DFT results

| formula | case | theory | remark | Et − Ev (+2/+1), a-InGaZnO4 [eV] |
|---|---|---|---|---|
| substitutional carbon (C_O) near the interface in an amorphous SiO2-on-InGaZnO4 stack, both layers amorphous | at a depth of 2.5 Å in amorphous InGaZnO4 from interface 2 | HISS | one site in one model; one charge is only metastable; the glass itself may hold the carrier; includes a wider rearrangement of the stack; its depth differs with its charge; the same calculation in HSE06 missed its lab check | 4.06 |